DFT results

Task: estimate the GGA-PBE result for Ge2SbScSe5 [P3m1] (remark: doubtful: it includes the strain energy of another functional's geometry).
Answer: formation enthalpy -0.62 eV per atom

Task: estimate the SevenNet-0 (machine-learned potential) result for t-zirconium(IV) oxide.
Answer: elastic stiffness coefficient c44 5.52 GPa, Hill-averaged Poisson ratio 0.381, aggregate compressional wave velocity V_P 5.930 km s⁻¹, shear sound speed (polycrystalline) 2.603 km s⁻¹ and elastic Debye temperature θ_D 384.9 K
As measured, ZrO2 (P42/nmc) has a Poisson's ratio of 0.31 (298 K, partially stabilised with 3 mol% Y2O3). As measured, ZrO2 (phase not stated) has a longitudinal speed of sound of 7020 m/s (ceramic, sample density 5.70 g/cm3) and a transverse speed of sound of 3660 m/s, or 3.66 km/s (ceramic, sample density 5.70 g/cm3).